Computed values

Within rev-vdW-DF2, 1T-hafnium diselenide is found to have a volume per atom of 25 Å³ per atom.

AgNi4Zr (space group F-43m) was studied in SevenNet-l3i5 (machine-learned potential), where its volume per atom equals 13 Å³ per atom.

Nb2W3C2N3 (space group Pm) (+1% biaxial strain in the (010) plane) was studied in DFT (LDA), where its volume per atom equals 10 Å³ per atom.

Cs2AgSbI6 (cesium silver antimony iodide) (space group P4/mmm) ((100) biaxial strain, ε = +2.4%) was studied in WC, where its volume per atom equals 44 Å³ per atom.